Simulation summary

r²SCAN shifted to the HSE06 gap predicts that LiNdBe2H8 (P-3) (remark: 4f levels left out) has a photon energy at which the direct absorption coefficient reaches 1 μm⁻¹ of 4.06 eV, a theoretical excess of the optical onset over the energy gap of 0.11 eV, a photon energy at which the direct absorption coefficient reaches 10 μm⁻¹ of 4.31 eV, an absorption coefficient at 589 nm from direct transitions of 0.00 per μm and a limiting efficiency of a 0.5-micrometre-thick solar cell based on the direct absorption spectrum of 0.0 %. r²SCAN shifted to the HSE06 gap gives orthorhombic GaVO$_4$ (gallium orthovanadate) (Pnc2, no. 30) a photon energy at which the direct absorption coefficient reaches 1 μm⁻¹ of 3.50 eV, a theoretical excess of the optical onset over the energy gap of 0.09 eV, a photon energy at which the direct absorption coefficient reaches 10 μm⁻¹ of 3.56 eV, an absorption coefficient at 589 nm from direct transitions of 0.00 per μm and a limiting efficiency of a 0.5-micrometre-thick solar cell based on the direct absorption spectrum of 1.2 %. r²SCAN+rVV10 shifted to the HSE06 gap predicts that C11H18F3NO3 (P21/m) has a photon energy at which the direct absorption coefficient reaches 1 μm⁻¹ of 6.05 eV, a theoretical excess of the optical onset over the energy gap of 0.51 eV, a photon energy at which the direct absorption coefficient reaches 10 μm⁻¹ of 6.10 eV, an absorption coefficient at 589 nm from direct transitions of 0.00 per μm and a limiting efficiency of a 0.5-micrometre-thick solar cell based on the direct absorption spectrum of 0.0 %. r²SCAN+rVV10 shifted to the HSE06 gap predicts that monoclinic C$_4$H$_{10}$Bi (P2$_1$/c, no. 14) has a photon energy at which the direct absorption coefficient reaches 1 μm⁻¹ of 3.20 eV, a theoretical excess of the optical onset over the energy gap of 0.00 eV, a photon energy at which the direct absorption coefficient reaches 10 μm⁻¹ of 3.52 eV, an absorption coefficient at 589 nm from direct transitions of 0.00 per μm and a limiting efficiency of a 0.5-micrometre-thick solar cell based on the direct absorption spectrum of 2.8 %. r²SCAN+U shifted to the HSE06 gap gives trigonal thallium cadmium manganese fluoride Tl$_3$Cd$_2$MnF$_9$ (P$\bar{3}$m1, no. 164) a photon energy at which the direct absorption coefficient reaches 1 μm⁻¹ of 3.98 eV, a theoretical excess of the optical onset over the energy gap of 0.47 eV, a photon energy at which the direct absorption coefficient reaches 10 μm⁻¹ of 5.69 eV, an absorption coefficient at 589 nm from direct transitions of 0.00 per μm and a limiting efficiency of a 0.5-micrometre-thick solar cell based on the direct absorption spectrum of 0.1 %. r²SCAN shifted to the HSE06 gap+SOC predicts that rhombohedral F$_8$I$_2$Pb$_5$ (R3m, no. 160) has a photon energy at which the direct absorption coefficient reaches 1 μm⁻¹ of 3.71 eV, a theoretical excess of the optical onset over the energy gap of 0.72 eV, a photon energy at which the direct absorption coefficient reaches 10 μm⁻¹ of 3.93 eV, an absorption coefficient at 589 nm from direct transitions of 0.00 per μm and a limiting efficiency of a 0.5-micrometre-thick solar cell based on the direct absorption spectrum of 0.5 %. r²SCAN shifted to the HSE06 gap gives trigonal Ba$_3$ZnTa$_2$O$_9$ (barium zinc tantalum oxide) (P$\bar{3}$m1, no. 164) a photon energy at which the direct absorption coefficient reaches 1 μm⁻¹ of 5.26 eV, a theoretical excess of the optical onset over the energy gap of 0.27 eV, a photon energy at which the direct absorption coefficient reaches 10 μm⁻¹ of 5.46 eV, an absorption coefficient at 589 nm from direct transitions of 0.00 per μm and a limiting efficiency of a 0.5-micrometre-thick solar cell based on the direct absorption spectrum of 0.0 %. r²SCAN+rVV10 shifted to the HSE06 gap predicts that trigonal potassium lithium thorium bromide KLiThBr$_6$ (P$\bar{3}$1c, no. 163) has a photon energy at which the direct absorption coefficient reaches 1 μm⁻¹ of 5.66 eV, a theoretical excess of the optical onset over the energy gap of 0.04 eV, a photon energy at which the direct absorption coefficient reaches 10 μm⁻¹ of 5.80 eV, an absorption coefficient at 589 nm from direct transitions of 0.00 per μm and a limiting efficiency of a 0.5-micrometre-thick solar cell based on the direct absorption spectrum of 0.0 %. r²SCAN+rVV10 shifted to the HSE06 gap gives tetragonal AmBrO$_5$Te$_2$ (I4/mmm, no. 139) a photon energy at which the direct absorption coefficient reaches 1 μm⁻¹ of 3.15 eV, a theoretical excess of the optical onset over the energy gap of 0.15 eV, a photon energy at which the direct absorption coefficient reaches 10 μm⁻¹ of 5.16 eV, an absorption coefficient at 589 nm from direct transitions of 0.00 per μm and a limiting efficiency of a 0.5-micrometre-thick solar cell based on the direct absorption spectrum of 1.8 %. r²SCAN shifted to the HSE06 gap predicts that triclinic B$_4$CuLi$_6$O$_{10}$ (P$\bar{1}$, no. 2) has a photon energy at which the direct absorption coefficient reaches 1 μm⁻¹ of 5.30 eV, a theoretical excess of the optical onset over the energy gap of 1.33 eV, a photon energy at which the direct absorption coefficient reaches 10 μm⁻¹ of 5.74 eV, an absorption coefficient at 589 nm from direct transitions of 0.00 per μm and a limiting efficiency of a 0.5-micrometre-thick solar cell based on the direct absorption spectrum of 0.0 %. r²SCAN+U shifted to the HSE06 gap gives Fe3B7O13I (R3c) a photon energy at which the direct absorption coefficient reaches 1 μm⁻¹ of 4.12 eV, a theoretical excess of the optical onset over the energy gap of 0.06 eV, a photon energy at which the direct absorption coefficient reaches 10 μm⁻¹ of 5.03 eV, an absorption coefficient at 589 nm from direct transitions of 0.00 per μm and a limiting efficiency of a 0.5-micrometre-thick solar cell based on the direct absorption spectrum of 0.0 %. r²SCAN shifted to the HSE06 gap predicts that monoclinic S$_3$SiY (P2$_1$/c, no. 14) has a photon energy at which the direct absorption coefficient reaches 1 μm⁻¹ of 3.32 eV, a theoretical excess of the optical onset over the energy gap of 0.27 eV, a photon energy at which the direct absorption coefficient reaches 10 μm⁻¹ of 3.70 eV, an absorption coefficient at 589 nm from direct transitions of 0.00 per μm and a limiting efficiency of a 0.5-micrometre-thick solar cell based on the direct absorption spectrum of 1.9 %.